Simulation summary

According to r2SCAN, an In atom (bonded to 6 O at 2.03 to 2.30 Å) in amorphous indium-zinc oxide (5:1 In:Zn) (defect-free, melt-quenched sample 1) (remark: such values missed their lab check, which had only other elements; a learned potential made the glass) has a ¹¹⁵In C_Q of -262 MHz and an electric field gradient asymmetry parameter of 0.17. At the LAK on r²SCAN geometries level, an In atom (bonded to 5 O; 3.52 Å from the defect) at interstitial H (charge -1; as H on metal; nearest metals Ga at 1.6 Å, Zn at 1.7 Å, In at 3.3 Å, Ga at 3.4 Å and In at 3.4 Å) in amorphous InGaZnO4 of low density (5.24 g/cm³) (remark: such values missed their lab check, which had only other elements; a learned potential made the glass; usually not the lowest form at this charge) shows a ¹¹⁵In C_Q of 337 MHz. At the HSE06 on r²SCAN geometries level, an In atom (neighbours O at 2.06, 2.08, 2.12, 2.54 and 2.54 Å; H at 1.74 Å; nearest metal Zn at 3.03 Å; 1.74 Å from the defect) at interstitial H (charge -1; as H on metal; nearest metals In at 1.7 Å, In at 2.0 Å, Ga at 2.6 Å, Ga at 2.7 Å and Ga at 3.5 Å) in amorphous multicomponent oxide with In, Ga and Zn cations in a mole ratio of 3:2:1 (remark: such values missed their lab check, which had only other elements; a learned potential made the glass; usually not the lowest form at this charge) shows a ¹¹⁵In C_Q of -272 MHz and an electric field gradient asymmetry parameter of 0.81. At the r2SCAN level, an In atom (bonded to 6 O; 3.15 Å from the defect) at interstitial H (charge -1; as a hydroxyl; nearest metals Ga at 2.4 Å, In at 2.6 Å, Ga at 2.9 Å, Ga at 3.0 Å and Ga at 3.1 Å) in amorphous indium-gallium oxide (1:1 In:Ga) (remark: such values missed their lab check, which had only other elements; a learned potential made the glass; metals trap two of the electrons, and in HSE06 such forms are almost never as stable as charge +1; includes a lasting rearrangement of the glass; the sign means little, as η is near 1) shows a ¹¹⁵In C_Q of -122 MHz and an electric field gradient asymmetry parameter of 0.96. At the HSE06 on r²SCAN geometries level, an In atom (bonded to 5 O at 2.04 to 2.25 Å) in amorphous multicomponent oxide with In, Ga and Zn cations in a mole ratio of 10:1:1 (defect-free, melt-quenched sample 4) (remark: such values missed their lab check, which had only other elements; a learned potential made the glass) shows a ¹¹⁵In C_Q of 408 MHz. At the LAK on r²SCAN geometries level, an In atom (neighbours O at 2.09, 2.13, 2.21, 2.22 and 2.40 Å; H at 2.00 Å; nearest metal In at 3.35 Å; 2.0 Å from the defect) at interstitial H (charge -1; as H on metal; nearest metals In at 2.0 Å, In at 2.0 Å, In at 2.6 Å, In at 2.8 Å and In at 3.4 Å) in In₂O₃ (amorphous) (remark: such values missed their lab check, which had only other elements; a learned potential made the glass; usually not the lowest form at this charge) shows a ¹¹⁵In C_Q of 239 MHz and an electric field gradient asymmetry parameter of 0.43. At the LAK on r²SCAN geometries level, an In atom (bonded to 4 O and 1 H; to 5 O without the defect; 1.86 Å from the defect) at an O vacancy holding two H (charge +2; as one H on metal and a hydroxyl; the missing O was bonded to 2 In and 2 Zn; nearest metals In at 2.0 Å, Zn at 2.1 Å, In at 2.7 Å, Zn at 3.3 Å and Zn at 3.4 Å) in amorphous In-Zn oxide (In:Zn = 2:1) (remark: such values missed their lab check, which had only other elements; a learned potential made the glass) shows a ¹¹⁵In C_Q of 250 MHz. At the HSE06 on r²SCAN geometries level, an In atom (bonded to 5 O; 3.14 Å from the defect) at an O vacancy holding one H (charge +1; as H on metal; the missing O was bonded to 2 In and 2 Zn; nearest metals Zn at 1.8 Å, In at 2.1 Å, In at 2.3 Å, Zn at 2.5 Å and In at 3.1 Å) in amorphous In-Ga-Zn oxide (In:Ga:Zn = 1:1:2) (remark: such values missed their lab check, which had only other elements; a learned potential made the glass) shows a ¹¹⁵In C_Q of -199 MHz. At the HSE06 on r²SCAN geometries level, an In atom (bonded to 5 O; 3.75 Å from the defect) at interstitial H (charge +1; as a hydroxyl; nearest metals Ga at 2.5 Å, Zn at 2.7 Å, In at 2.8 Å, Ga at 3.4 Å and Ga at 3.4 Å) in amorphous In-Ga-Zn oxide (In:Ga:Zn = 1:3:2) (remark: such values missed their lab check, which had only other elements; a learned potential made the glass) shows a ¹¹⁵In C_Q of -322 MHz. At the LAK on r²SCAN geometries level, an In atom (neighbours O at 2.05, 2.08, 2.11, 2.19 and 2.33 Å; nearest metal In at 3.17 Å; 2.08 Å from the defect) at an O vacancy (charge +2; the missing O was bonded to 1 In and 2 Ga; nearest metals Ga at 2.0 Å, In at 2.1 Å, Ga at 2.3 Å, Zn at 2.7 Å and In at 3.4 Å) in amorphous In-Ga-Zn oxide (In:Ga:Zn = 3:1:1) (remark: such values missed their lab check, which had only other elements; a learned potential made the glass; the sign means little, as η is near 1) shows a ¹¹⁵In C_Q of -271 MHz and an electric field gradient asymmetry parameter of 0.93. At the r2SCAN level, an In atom (bonded to 6 O at 2.11 to 2.45 Å) in amorphous In-Ga-Zn oxide (In:Ga:Zn = 2:2:1) (defect-free, quenched sample 4) (remark: such values missed their lab check, which had only other elements; a learned potential made the glass; the sign means little, as η is near 1) shows a ¹¹⁵In C_Q of -149 MHz and an electric field gradient asymmetry parameter of 0.91. At the r²SCAN with semicore states level, an In atom (bonded to 6 O at 2.05 to 2.29 Å) in amorphous In-Ga oxide (In:Ga = 3:1) (defect-free, quenched sample 2) (remark: such values missed their lab check, which had only other elements; a learned potential made the glass) shows a ¹¹⁵In C_Q of -245 MHz. According to LAK on r²SCAN geometries, an In atom (bonded to 5 O; 2.64 Å from the defect) at interstitial H (charge -1; as a hydroxyl; nearest metals Ga at 2.5 Å, Zn at 2.6 Å, Zn at 2.6 Å, In at 2.6 Å and Zn at 2.7 Å) in amorphous In-Ga-Zn oxide (In:Ga:Zn = 1:1:4) (remark: such values missed their lab check, which had only other elements; a learned potential made the glass; it may ionize in a larger cell; metals trap two of the electrons, and in HSE06 such forms are almost never as stable as charge +1) has a ¹¹⁵In C_Q of 172 MHz. According to HSE06 on r²SCAN geometries, an In atom (bonded to 5 O; 3.89 Å from the defect) at an O vacancy holding two H (charge +2; as one H on metal and a hydroxyl; the missing O was bonded to 1 In, 1 Ga and 2 Zn; nearest metals Ga at 1.8 Å, Zn at 2.1 Å, In at 2.5 Å, Zn at 2.9 Å and Zn at 3.5 Å) in amorphous In-Ga-Zn oxide (In:Ga:Zn = 4:2:3) (remark: such values missed their lab check, which had only other elements; a learned potential made the glass) has a ¹¹⁵In C_Q of -227 MHz. At the LAK on r²SCAN geometries level, an In atom (bonded to 5 O and 1 H; to 5 O without the defect; 2.08 Å from the defect) at an O vacancy holding two H (charge 0; as two H on metals; the missing O was bonded to 3 In and 1 Zn; nearest metals In at 1.9 Å, In at 2.5 Å, In at 2.5 Å, Zn at 2.6 Å and In at 3.6 Å) in amorphous multicomponent oxide with In, Ga and Zn cations in a mole ratio of 5:1:3 (remark: such values missed their lab check, which had only other elements; a learned potential made the glass) shows a ¹¹⁵In C_Q of -270 MHz. According to HSE06 on r²SCAN geometries, an In atom (bonded to 5 O; 2.98 Å from the defect) at interstitial H (charge +1; as a hydroxyl; nearest metals Zn at 2.2 Å, Zn at 2.4 Å, Zn at 2.5 Å, In at 2.6 Å and In at 2.7 Å) in amorphous indium-zinc oxide (1:1 In:Zn) (remark: such values missed their lab check, which had only other elements; a learned potential made the glass; includes a lasting rearrangement of the glass) has a ¹¹⁵In C_Q of -375 MHz.